{"formula": "ScLuN2", "sg": "Cmmm", "xc": "AM05", "density of states within about 0.4 eV of the Fermi energy [states/eV per atom]": 0.051}
{"formula": "VZrB4", "sg": "P6/mmm", "case": "superlattice with 2/2 periodicity", "xc": "DFT-HSE06", "density of states within about 0.4 eV of the Fermi energy [states/eV per atom]": 0.206}
{"formula": "TiZr2Te2", "sg": "Cmcm", "xc": "BEEF-vdW", "density of states within about 0.4 eV of the Fermi energy [states/eV per atom]": 0.797, "excess enthalpy over a mechanical mixture of I4/mmm Zr3Te2 and I4/mmm Ti3Te2 [meV atom⁻¹]": 32.66}
{"formula": "Al2Mo3W3C4", "sg": "P-3m1", "xc": "DFT (LDA)", "density of states within about 0.4 eV of the Fermi energy [states/eV per atom]": 0.681}
{"formula": "In5GaS8", "sg": "I-4", "case": "at 2 GPa", "xc": "r²SCAN+SOC", "density of states within about 0.4 eV of the Fermi energy [states/eV per atom]": 0.232}
{"formula": "Pd3Fe", "sg": "P4/mmm", "xc": "PBEsol+SOC", "density of states within about 0.4 eV of the Fermi energy [states/eV per atom]": 1.049, "maximum spin magnetic moment on a single atom [μ_B]": 3.262, "largest absolute orbital contribution to an atom's magnetic moment [μ_B]": 0.067, "observed": "Pd3Fe (Cu3Au type, Pm-3m): ordered moment = 2.7 μB (for Fe)"}
{"formula": "V3Ti3C5N", "sg": "P4/mmm", "xc": "mTASK", "density of states within about 0.4 eV of the Fermi energy [states/eV per atom]": 0.424}
{"formula": "YLaSb", "sg": "P4/nmm", "xc": "GAM", "density of states within about 0.4 eV of the Fermi energy [states/eV per atom]": 1.587}
{"formula": "Cd7Se2Te5", "sg": "C2/m", "xc": "DFT-r2SCAN", "density of states within about 0.4 eV of the Fermi energy [states/eV per atom]": 0.247}
{"formula": "ZrVSn", "sg": "I4/mmm", "xc": "AM05", "density of states within about 0.4 eV of the Fermi energy [states/eV per atom]": 0.763}
{"formula": "CuNb", "sg": "P2/m", "xc": "vdW-DF3-opt2", "density of states within about 0.4 eV of the Fermi energy [states/eV per atom]": 0.828}
{"formula": "Ta4Ti4SiGe3", "sg": "Amm2", "case": "+1.2% equibiaxial strain in (100)", "xc": "DFT-HSE06", "density of states within about 0.4 eV of the Fermi energy [states/eV per atom]": 0.431, "strain energy per atom [meV atom⁻¹]": 5.982, "mean in-plane stress (negative in compression) [GPa]": 4.661}